| Compound | Space group | System | Theory | Result |
|---|---|---|---|---|
| Al2Rb2As2O | C2/m | - | PBEsol+D3(BJ) | formation enthalpy -1.14 eV atom⁻¹ |
| Ga2CaSr2P4 | P1 | +1% [100] uniaxial strain | r2SCAN | calculated bandgap energy 1.44 eV |